Calculated properties

- Na4Sc3NpSe8 (space group R-3m): DFT (r2SCAN) in-plane (ab) electron effective mass 0.70 m_e, electron effective mass along c 1.4 m_e
- Al<sub>2</sub>PdIr<sub>2</sub>CoTi<sub>2</sub> (space group P-4m2, no. 115): DFT (r2SCAN) (remark: metallic, and in good metals electrons carry most of the heat) bulk modulus divided by modulus of rigidity 2.84, longitudinal sound velocity 5.45 km s⁻¹, transverse elastic wave velocity v<sub>t</sub> 2.67 km s⁻¹, average sound speed v<sub>avg</sub> 3.00 km s⁻¹, θ<sub>Debye</sub> 370 K, lower limit of lattice thermal conductivity 1.0 W/m-K
- CaCuMg6O8 (space group P4/mmm): hybrid DFT (HSE06) calculated band gap E<sub>g</sub> 1.38 eV
- Pt<sub>2</sub>YBa<sub>3</sub>O<sub>9</sub> (space group P-3m1, no. 164): DFT (r2SCAN) platinum site moment 0.17 Bohr magnetons